Simulation summary

H-terminated Si(100)-(2×1), one H per dimer atom, etch step (*Si)2(*SiH)Si(OH) + H2O(g) → (*Si)2Si(OH)2 + *SiH2 (H2O breaking the Si-Si dimer bond), 1.18 nm² surface cell / HSE06-D3(BJ)//r2SCAN+rVV10 (remark: not checked against measurements) / adsorption energy of the reactant in the initial state, negative when bound -0.43 eV / reaction energy ΔE$_r$ from the isolated reactants to the product -0.98 eV
SiO$_2$(101) surface (α-cristobalite) bearing 4.9 OH/nm² as single silanols, reaction O-Sn(NMe2)3* + NH2 → O-Sn(NMe2)2(NMeCH2)* + NH3 (hydrogen abstraction by a radical; following O-H* + Sn(NMe2)4 → O-Sn(NMe2)3* + HNMe2; the grafted Sn is bonded to one O of the surface), 1.63 nm² surface cell / rev-vdW-DF2//r2SCAN+rVV10 (remark: not checked against measurements) / ΔE$_{ads}$ before reaction (negative if bound) -0.28 eV / reaction energy ΔE, separated reactants → separated products -0.93 eV / energy of reaction from isolated reactants to adsorbed products, before any product desorbs -1.42 eV / desorption energy of the gas-phase product 0.50 eV